Calculated properties

Calculations on TiSnSi2O8 (Immm) with HSE06 yield a theoretical widest gap near the Fermi level of 3.506 eV and a theoretical gap between filled and empty levels of 3.506 eV.